First-principles data

compound	symmetry	system	method	remark	formation energy [eV]
WPt9In2	No. 123	neutral indium vacancy defect, 24 atoms per supercell, pure elements as reference	r2SCAN meta-GGA	-	2.57
Ti2Cr2C3N	No. 166	neutral carbon vacancy defect (next to 6 Cr), 32 atoms per supercell, pure elements as reference	SevenNet-l3i5 (machine-learned potential)	-	-0.97
MgYSc4Se8	No. 160	neutral magnesium-on-selenium antisite defect (next to 1 Mg and 3 Sc), 28 atoms per supercell, pure elements as reference	DFT (PBEsol)	-	3.89
La2Ag3Cu2	No. 12	neutral lanthanum vacancy defect, 28 atoms per supercell, pure elements as reference	r2SCAN+rVV10+SOC	doubtful: it includes the strain energy of another functional's geometry	2.70
InGa3P2As2	Pmm2	neutral H interstitial, 32-atom cell, from the pure elements	AM05	doubtful: it includes the strain energy of another functional's geometry	1.68
MgIr2In	No. 123	neutral iridium-on-magnesium antisite defect, 32 atoms per supercell, pure elements as reference	HSE06 hybrid DFT	doubtful: it includes the strain energy of another functional's geometry	2.29
TaWMo2	No. 123	neutral tungsten vacancy defect, 32 atoms per supercell, pure elements as reference	r2SCAN meta-GGA	-	4.62
In3Ga2P4As	Cm	neutral P vacancy (site 2 of 4), 30-atom cell, from the pure elements	r2SCAN meta-GGA	doubtful	3.08
Rb2KAu3Bi2	No. 166	neutral native gold interstitial, 32 atoms per supercell, pure elements as reference	HSE06 hybrid DFT	doubtful: it includes the strain energy of another functional's geometry	1.50
ordered SrPd2Ga1.5Al0.5	No. 115	neutral strontium vacancy defect, 40 atoms per supercell, pure elements as reference	r2SCAN meta-GGA	doubtful	3.20
Ti2RuZn	No. 123	neutral titanium-on-ruthenium antisite defect, 32 atoms per supercell, pure elements as reference	r2SCAN meta-GGA	-	2.01
AgCuIn4	No. 66	neutral silver-on-copper antisite defect, 36 atoms per supercell, pure elements as reference	PET-OMAD-S (machine-learned potential)	-	-0.11
MgYGaS4	No. 74	neutral sulfur vacancy defect (next to 1 Ga, 1 Mg and 2 Y), 28 atoms per supercell, pure elements as reference	SCAN	doubtful: it includes the strain energy of another functional's geometry	3.32
Hf8C3N3	No. 2	neutral hafnium vacancy defect (site 2 of 5), 28 atoms per supercell, pure elements as reference	HSE06 hybrid DFT	doubtful: it includes the strain energy of another functional's geometry	3.31
SrNi4SbAs2	No. 123	neutral nickel-on-arsenic antisite defect, 32 atoms per supercell, pure elements as reference	HSE06 hybrid DFT	doubtful: it includes the strain energy of another functional's geometry	2.13
Ba4As2ClI	P2/m	neutral Cl vacancy, 32-atom cell, from the pure elements	DFT-LDA	doubtful: it includes the strain energy of another functional's geometry	5.41
FeIr7	No. 225	neutral iridium vacancy defect (site 1 of 3), 32-site supercell, μ_Ir at the Ir-rich limit	r2SCAN meta-GGA	-	2.40
Co6Hf2ZrSi6	No. 12	neutral cobalt-on-silicon antisite defect (site 1 of 3), 30 atoms per supercell, pure elements as reference	r2SCAN meta-GGA	-	2.30
MgYIr4	No. 216	neutral yttrium-on-iridium antisite defect, 24 atoms per supercell, pure elements as reference	DFT-LDA	doubtful: it includes the strain energy of another functional's geometry	0.35
ordered TaMoS2.5Se1.5	No. 156	neutral selenium vacancy defect (site 2 of 3), 48 atoms per supercell, pure elements as reference	HSE06+D3(BJ)	doubtful: it includes the strain energy of another functional's geometry	3.84
Ta2Ru3Si2	No. 160	neutral silicon-on-ruthenium antisite defect (site 1 of 3), 28 atoms per supercell, pure elements as reference	DFT (PBEsol)	-	3.37
Sr2Au3Ga	No. 25	neutral gold vacancy defect (next to 3 Au), 24 atoms per supercell, pure elements as reference	r2SCAN meta-GGA	-	1.19
AuCu4Sn	No. 216	neutral tin vacancy defect, 24 atoms per supercell, pure elements as reference	r2SCAN+D3(BJ)	doubtful	1.45
Rb2PdAgF6	No. 139	neutral native rubidium interstitial, 30 atoms per supercell, pure elements as reference	MACE-MPA-0 (machine-learned potential)	-	0.23
GaAlSSe2	No. 9	neutral selenium vacancy defect (next to 2 Al and 1 Ga), 30 atoms per supercell, pure elements as reference	r2SCAN meta-GGA	-	3.45
Pb4Sn3S7	No. 8	neutral lead vacancy defect (site 3 of 4), 42 atoms per supercell, pure elements as reference	DFT (PBEsol)	-	1.53
Pd2Au	No. 139	neutral interstitial boron, 27-site supercell, μ_Pd at the Pd-rich limit	MS-PBEl	doubtful: it includes the strain energy of another functional's geometry	-1.06
NaCdSb	No. 129	neutral cadmium-on-antimony antisite defect, 24 atoms per supercell, pure elements as reference	PET-MAD-S 1.6 (machine-learned potential)	-	1.61
MnWN2	P63/mmc	neutral N vacancy, 32-atom cell, from the pure elements	HSE06 hybrid DFT	doubtful: it includes the strain energy of another functional's geometry	1.89
ordered Cs0.5Rb0.5MgBi	No. 99	neutral rubidium-on-cesium antisite defect, 48 atoms per supercell, pure elements as reference	HSE06 hybrid DFT	doubtful: it includes the strain energy of another functional's geometry	0.03
LaY4Se5	R-3m	neutral Se vacancy (site 3 of 3), 30-atom cell, from the pure elements	PET-OMat-S (machine-learned potential)	-	4.14
MnZnCr4S8	No. 216	neutral zinc-on-chromium antisite defect, 28 atoms per supercell, pure elements as reference	HSE06 hybrid DFT	doubtful: it includes the strain energy of another functional's geometry	2.68